1. O_i near the a-HfO<sub>2</sub>/a-InGa<sub>3</sub>Zn<sub>2</sub>O<sub>8</sub> interface, 6.3 Å into the amorphous InGa3Zn2O8 from interface 1, bonded to 1 Ga + 1 O at charge +1, bonded to 1 Ga + 1 In + 2 Zn at charge -2: hybrid DFT (HSE06) (remark: one site in one model; this method missed its lab check; includes rebonding) vertical defect level above the valence band edge of amorphous InGa<sub>3</sub>Zn<sub>2</sub>O<sub>8</sub>, charge state +1 to 0 3.40 eV, energy gained by relaxing the defect in charge state 0 from the geometry of charge state +1 2.12 eV, total mass-weighted displacement, +1/0 11.8 amu^½ Å
2. Ga_i near the a-Al<sub>2</sub>O<sub>3</sub>/a-InGa<sub>3</sub>Zn<sub>2</sub>O<sub>8</sub> interface, 1.8 Å into the amorphous InGa3Zn2O8 from interface 1, bonded to 4 O at charge +3, bonded to 3 O + 1 Zn at charge +1: hybrid DFT (HSE06) (remark: one site in one model; one charge is only metastable; the glass itself may hold the carrier; includes a wider rearrangement of the stack; not converged with the cell's size; an unsure charge correction; its depth differs with its charge; this method missed its lab check; includes rebonding) vertical defect level above the valence band edge of amorphous InGa<sub>3</sub>Zn<sub>2</sub>O<sub>8</sub>, charge state +2 to +3 0.67 eV, energy gained by relaxing the defect in charge state +3 from the geometry of charge state +2 2.75 eV, total mass-weighted displacement, +3/+2 19.7 amu^½ Å